HSE06 ΔSCF on r²SCAN+rVV10 geometries predicts that a C atom (in C4F5; bonded to 2 C and F) of reacted hexafluorobutadiene (split into C4F5 (on Si) and F (on Si)) on dimerized Si(100) (2×1) with a monolayer of F, one on each dimer atom (coverage 0.85 per nm²) (remark: not checked against measurements; other products may be lower) has a ΔEB(C 1s) relative to C(2 C, F) in gaseous C4F6 of -1.02 eV. HSE06 ΔSCF on r²SCAN+rVV10 geometries gives a C atom (bonded to 2 H, C and Si) of intact adsorbed (3-aminopropyl)triethoxysilane on dehydrated a-SiO2 (strained, exposed Si sites, 1.4 free OH nm⁻²) (coverage 0.69 per nm²) (remark: not checked against measurements; one small patch, and a learned potential made the glass; the surface is metastable, as it has a lower form) a core-level C 1s binding-energy shift (relative to C bonded to 2 H, C and Si in gaseous APTES) of 0.74 eV.